{"formula": "Ni3Te2Se4 (110) surface", "sg": "#12", "case": "10.8 Å thick layer", "xc": "r²SCAN", "surface energy [J/m^2]": 0.74}
{"formula": "Y6RhZn", "sg": "#12", "case": "silver-on-zinc substitution (Ag_Zn), sublattice concentration 1/4", "xc": "r²SCAN+SOC", "mean density of states in a window of roughly ±0.4 eV centred on E_F [states/eV per atom]": 1.184}
{"formula": "VSe2", "sg": "#160", "case": "freestanding sheet, 1 layer thick", "xc": "r²SCAN+D3(BJ)", "ionization potential (IP) [eV]": 5.89}
{"formula": "La3Cu4Zn7", "sg": "C2/m", "xc": "SG4", "mean density of states in a window of roughly ±0.4 eV centred on E_F [states/eV per atom]": 0.564}
{"formula": "HgSbP", "sg": "P3m1", "case": "(11-20) surface, 9.6 Å film", "xc": "N12-SX", "remark": "doubtful: this k-mesh is coarse for a metal", "ionization potential (IP) [eV]": 4.16}
{"formula": "Ti3MoCo2Ge3", "sg": "Amm2", "xc": "BEEF-vdW", "mean density of states in a window of roughly ±0.4 eV centred on E_F [states/eV per atom]": 0.671}
{"formula": "BaTiO3 (001) surface", "sg": "#15", "case": "11.9 Å thick layer", "xc": "r²SCAN", "surface energy [J/m^2]": 0.61}
{"formula": "SnGeSeTe (11-20) surface", "sg": "#160", "case": "4.2 Å thick layer", "xc": "r²SCAN", "calculated E_g^dir [eV]": 1.510}
{"formula": "Sn3S4Se2", "sg": "#12", "xc": "rev-vdW-DF2", "hole effective mass m_h* harmonically averaged over directions [mₑ]": 0.462}
{"formula": "AgSbO2", "sg": "#11", "xc": "PBEsol", "volume per atom [Å³ per atom]": 17.0}
{"formula": "La2Sn5", "sg": "#10", "case": "hafnium-on-lanthanum substitution (Hf_La) (12-fold site), sublattice concentration 1/8", "xc": "vdW-DF2", "remark": "doubtful: it includes the strain energy of another functional's geometry", "energy of substitution [eV]": 2.51}
{"formula": "Ba5As3", "sg": "P63/mcm", "xc": "PBEsol", "volume per atom [Å³ per atom]": 36.4}
{"formula": "Ni2ZnSnPb3", "sg": "#8", "xc": "MACE-MPA-0 (machine-learned potential)", "alloy formation enthalpy from the R-3m parent compounds Ni2ZnSn4 and Ni2ZnPb4 [meV atom⁻¹]": 5.128}
{"formula": "Sc4Pt2CuZn", "case": "thin film exposing the (11-20) face, film thickness ~9 Å, {110}-oriented with respect to the parent cubic axes, Au in place of the outermost Cu", "xc": "PBEsol", "work function [eV]": 3.69}
{"formula": "LaPd9In2", "sg": "#123", "case": "magnesium-on-indium substitution (Mg_In), sublattice concentration 1/4", "xc": "PBEsol", "mean density of states in a window of roughly ±0.4 eV centred on E_F [states/eV per atom]": 0.704}
{"formula": "Co4Pt3", "sg": "#139", "xc": "PBEsol", "isotropic aggregate V_S [km/s]": 2.771, "Debye temperature Θ_D from the average sound velocity [K]": 396.2}
{"formula": "As2Te3", "sg": "#2", "case": "bismuth-on-arsenic substitution (Bi_As), sublattice concentration 1/18", "xc": "rSCAN", "calculated widest gap in the density of states around E_F [eV]": 0.300, "calculated E_LUMO − E_HOMO [eV]": 0.300, "lab value": "undoped As2Te3 (C2/m): band gap = 1.0 eV (298 K)"}
{"formula": "TiRh4Zn2Ga", "sg": "#123", "case": "neutral zinc-on-gallium antisite (Zn_Ga), periodic cell with 32 atoms", "xc": "HSE06", "mean density of states in a window of roughly ±0.4 eV centred on E_F [states/eV per atom]": 0.209}
{"formula": "AgSnBi", "sg": "F-43m", "xc": "HSE06", "remark": "doubtful: it includes the strain energy of another functional's geometry", "ΔE_f [eV atom⁻¹]": 0.09}
{"formula": "Sn4S4TeSe3", "sg": "#6", "xc": "HSE06+D3(BJ)", "remark": "doubtful: it includes the strain energy of another functional's geometry", "alloy formation enthalpy from the Pmc21 parent compounds SnSSe and SnSTe [meV atom⁻¹]": 9.401}
{"formula": "La2RhCo3As4", "sg": "P-4m2", "xc": "HSE06", "mean density of states in a window of roughly ±0.4 eV centred on E_F [states/eV per atom]": 0.381, "spin polarization near the Fermi level [%]": -6.50, "largest single-site spin moment (m_max) [μ_B]": 1.851}
{"formula": "Sn3SiO8", "sg": "#71", "xc": "rigid-ion Morse (force field)", "isotropic aggregate V_S [km/s]": 4.227, "Debye temperature Θ_D from the average sound velocity [K]": 629.7}
{"formula": "Sc4AuSe3", "sg": "#13", "case": "neutral interstitial hydrogen (H_i), 32 atoms per supercell, pure elements as reference", "xc": "r²SCAN", "energy of formation [eV]": 0.11}
{"formula": "Y4HfC5", "sg": "#87", "xc": "r²SCAN", "mass density [g/cm3]": 6.371, "nearest-neighbor distance averaged over all atoms [Å]": 2.396, "unit-cell edge length a [Å]": 7.897, "lattice parameter c [Å]": 4.967, "average distance from C to its 6 nearest neighbors [Å]": 2.496}